DFT results

With r²SCAN + T-matrix and Boltzmann transport, we obtain for Ag_i in diamond cubic silicon (defects of charge +1 at 1 × 10²⁰ cm⁻³, no scattering by free electrons or holes) (remark: this method missed its lab check on dopants that give free carriers) a phonon thermal conductivity degradation (T = 300 K) of 61 % and an additional thermal resistivity at 300 K of 9.6 m K/kW.

Calculations on interstitial Fe in β-Ga2O3 (C2/m) (charge +1, 3 unpaired electrons, no free-carrier scattering, 1e20 defects/cm³, averaged over directions) with r²SCAN + T-matrix and Boltzmann transport (remark: this method missed its lab check on dopants that give free carriers; the defect's scattering is probably a little low; leaves out scattering by the defect's spin or reorientation; probably a little high, from the phonon mesh; rough, as an atom is too loosely held to be harmonic) yield a phonon thermal conductivity degradation (T = 300 K) of 25 % and an additional thermal resistivity at 300 K of 18 m K/kW.

With HSE06 (partly with r²SCAN force constants) + T-matrix and Boltzmann transport, we obtain for Ge_Ga in cubic gallium arsenide (defects of charge +1 at 1 × 10²⁰ cm⁻³, no scattering by free electrons or holes) (remark: the same calculation in r2SCAN missed its lab check on dopants that give free carriers; the defect's scattering is probably a little low) a phonon thermal conductivity degradation (T = 300 K) of 5.8 % and an additional thermal resistivity at 300 K of 1.3 m K/kW.

With r²SCAN + T-matrix and Boltzmann transport, we obtain for Co_Si in 4H-silicon carbide (polytype 4H, site Si_h, q = +1, N_def = 1E20 cm^-3, carrier scattering excluded, direction-averaged) (remark: this method missed its lab check on dopants that give free carriers; the defect's scattering is probably a little low) a phonon thermal conductivity degradation (T = 300 K) of 45 % and an additional thermal resistivity at 300 K of 1.9 m K/kW.

Calculations on a vacancy on N's site in wurtzite AlN (P63mc) (charge +3, no free-carrier scattering, 1e20 defects/cm³, averaged over directions) with PBEsol (partly with r²SCAN force constants) + T-matrix and Boltzmann transport (remark: the same calculation in r2SCAN missed its lab check on dopants that give free carriers; the defect's scattering is probably a little low; a lower structure may have been missed; this charge state may not be the stable one) yield a phonon thermal conductivity degradation (T = 300 K) of 60 % and an additional thermal resistivity at 300 K of 4.8 m K/kW.

With r²SCAN + T-matrix and Boltzmann transport, we obtain for Nb_Zn in indium gallium zinc oxide (R3m) (ordered structure, charge state +3, phonon-carrier scattering neglected, defect concentration 1×10²⁰ cm⁻³, directionally averaged) (remark: this method missed its lab check on dopants that give free carriers; the defect's scattering is probably a little low; the real, disordered material conducts heat much less well; probably a little high, from the phonon mesh) a phonon thermal conductivity degradation (T = 300 K) of 29 % and an additional thermal resistivity at 300 K of 16 m K/kW.

With HSE06 (partly with r²SCAN force constants) + T-matrix and Boltzmann transport, we obtain for H on N's site in beta-Si3N4 (P63/m) (2c (on the threefold axis) N site, neutral, H relaxed off the site, 1e20 defects/cm³, averaged over directions) (remark: the same calculation in r2SCAN missed its lab check; this method makes the pure crystal's conductivity far too high; a defect's relative effect may be much too large; rough, as an atom is too loosely held to be harmonic) a phonon thermal conductivity degradation (T = 300 K) of 61 %.

With HSE06 (partly with r²SCAN force constants) + T-matrix and Boltzmann transport, we obtain for interstitial F in BN (F-43m) (charge +1, no free-carrier scattering, 1e20 defects/cm³) (remark: the same calculation in r2SCAN missed its lab check on dopants that give free carriers; the defect's scattering is probably a little low; from a small supercell, whose images affect the defect strongly) a phonon thermal conductivity degradation (T = 300 K) of 44 % and an additional thermal resistivity at 300 K of 0.88 m K/kW.

Calculations on Se_O in bixbyite indium(III) oxide (neutral, defect concentration 1 × 10²⁰ cm⁻³) with HSE06 (partly with r²SCAN force constants) + T-matrix and Boltzmann transport (remark: the same calculation in r2SCAN missed its lab check) yield a phonon thermal conductivity degradation (T = 300 K) of 20 % and an additional thermal resistivity at 300 K of 19 m K/kW.

With HSE06 (partly with r²SCAN force constants) + T-matrix and Boltzmann transport, we obtain for Ti_Hf in monoclinic hafnia (P2_1/c) (charge state 0, defect concentration 1×10²⁰ cm⁻³, orientational average) (remark: the same calculation in r2SCAN missed its lab check; the host's anharmonic force constants fit less well than usual) a phonon thermal conductivity degradation (T = 300 K) of 7.4 % and an additional thermal resistivity at 300 K of 6.2 m K/kW.

With PBEsol (partly with r²SCAN force constants) + T-matrix and Boltzmann transport, we obtain for Hf_Ge in rutile germania (charge state 0, defect concentration 1×10²⁰ cm⁻³, orientational average) (remark: the same calculation in r2SCAN missed its lab check) a phonon thermal conductivity degradation (T = 300 K) of 27 % and an additional thermal resistivity at 300 K of 8.4 m K/kW.

With HSE06 (partly with r²SCAN force constants) + T-matrix and Boltzmann transport, we obtain for Cd_Mg in magnesium oxide (Fm-3m) (neutral, defect concentration 1 × 10²⁰ cm⁻³) (remark: the same calculation in r2SCAN missed its lab check) a phonon thermal conductivity degradation (T = 300 K) of 24 % and an additional thermal resistivity at 300 K of 5.8 m K/kW.